BiSb in Fm-3m was studied in PBE+D3(BJ), where its formation energy equals 0.02 eV per atom. ordered WSe₁.₇₅Te₀.₂₅ in P3m1 ((0001) biaxial strain, ε = +2%) was studied in HSE06@PBE, where its theoretical band-gap energy equals 1.06 eV. Within DFT (PBE), SnGe2SiO8 in Pmmm (+1.5% biaxial strain in the (001) plane) is found to have a V/N of 10.3 Å³/atom. WO₃ in P4/nmm was studied in HSE06@PBE, where its theoretical minimum direct band gap equals 2.209 eV. Experimentally, WO3 (P21/c) has a smallest direct gap of 3.5 eV (direct optical gap, photoelectrochemical).